Simulation summary

Q: What does hybrid DFT (HSE06) give for the point defect Se(B) in tau-Co₂₀Al₃B₆ (1 in every 6 substituted) (remark: doubtful)?
A: The M_tot per cell is 28.83 μB.